Simulation summary

When the gas-phase dissociative electron attachment e⁻ + AlMe2(dmae) → AlMe(dmae)⁻ + CH3 (dmae: 2-dimethylaminoethoxo) is calculated with ωB97M-V//ωB97X-D3(BJ) (remark: not checked against measurements), the thermodynamic energy threshold E_thr at 0 K is 3.39 eV.